First-principles data

* LiMnFeO4 [Imma]: PBE formation energy per atom -1.66 eV/atom
* ordered Ta0.4Nb0.6As0.4P0.6 [P63/mmc]: r2SCAN K0 189 GPa